Simulation summary

Calculations on Si_i in zinc-blende Si0.5Ge0.5 [#216] (an ordered alloy, charge -1, spin 1/2, about C1 symmetry, nucleus: Si with 4 Ge at 2.38 to 2.40 Å, 5.17 Å from the atom with the most spin, the lower in isotropic coupling's size of 2 such) with DD-PBE0 on HSE06 geometries (remark: the state is in doubt; probably depends on the cell's size; the isotropic part lacks core polarization) yield a ²⁹Si isotropic hf coupling (Axx + Ayy + Azz)/3 of -41.1 MHz and an anisotropic HF interaction constant b for ²⁹Si (defined by A∥ = a + 2b) of -0.51 MHz. With r2SCAN on HSE06 geometries, we obtain for the Sn_Si–Va_Si pair in c-Si (charge -1, spin 1/2, about C2h symmetry, nucleus: Si with 4 Si at 2.35 to 2.36 Å, 3.89 Å from the atom with the most spin, mean of 4 alike) (remark: sensitive to the k-mesh; the isotropic part lacks core polarization) a ²⁹Si isotropic hf coupling (Axx + Ayy + Azz)/3 of -10.6 MHz and an anisotropic HF interaction constant b for ²⁹Si (defined by A∥ = a + 2b) of -2.37 MHz. Calculations on Au_Si in beta-Si3N4 (charge -2, spin 1/2, about C1 symmetry, nucleus: Si with 4 N at 1.66 to 1.75 Å, 3.17 Å from the atom with the most spin) with r2SCAN on HSE06 geometries (remark: the isotropic part lacks core polarization) yield a ²⁹Si isotropic hf coupling (Axx + Ayy + Azz)/3 of 13.4 MHz and an anisotropic HF interaction constant b for ²⁹Si (defined by A∥ = a + 2b) of -1.21 MHz. Calculations on P on Si's site next to a vacancy of Si in 4H-SiC [P63mc] (4H polytype, charge -2, spin 1/2, on the hexagonal site of Si and the quasi-cubic site of Si, about C1 symmetry, nucleus: Si with 4 C at 1.83 to 1.91 Å, 1.83 Å from the atom with the most spin, the lower in isotropic coupling's size of 2 such) with HSE06 hybrid DFT (remark: the isotropic part lacks core polarization) yield a ²⁹Si isotropic hf coupling (Axx + Ayy + Azz)/3 of 30.8 MHz and an anisotropic HF interaction constant b for ²⁹Si (defined by A∥ = a + 2b) of 0.66 MHz. With r2SCAN on HSE06 geometries, we obtain for a vacancy of O next to a vacancy of O in alpha-quartz SiO2 [P3221] (charge +1, spin 1/2, about C1 symmetry, nucleus: Si with 4 O at 1.58 to 1.81 Å, part of the defect, 4.85 Å from the atom with the most spin) (remark: this charge is never the stable one; the isotropic part lacks core polarization) a ²⁹Si isotropic hf coupling (Axx + Ayy + Azz)/3 of 0.09 MHz and an anisotropic HF interaction constant b for ²⁹Si (defined by A∥ = a + 2b) of -0.17 MHz. Calculations on Va_Hf in HfSiO4 [#141] (charge -1, spin 1/2, about C1 symmetry, nucleus: Si with 4 O at 1.63 Å, 3.45 Å from the atom with the most spin) with HSE06 hybrid DFT (remark: this charge is never the stable one; the isotropic part lacks core polarization) yield a ²⁹Si isotropic hf coupling (Axx + Ayy + Azz)/3 of 1.08 MHz and an anisotropic HF interaction constant b for ²⁹Si (defined by A∥ = a + 2b) of -0.38 MHz.